DFT results

Calculations on Al on Mg's site next to a vacancy of Mg in MgO (Fm-3m) (charge +1, spin 1, about C2v symmetry, nucleus: Mg with 6 O at 2.05 to 2.14 Å, 2.14 Å from the atom with the most spin, mean of 4 alike) with PBEsol on HSE06 geometries (remark: the sign means little, as η is near 1) yield an e²qQ/h for ²⁵Mg of -1.65 MHz.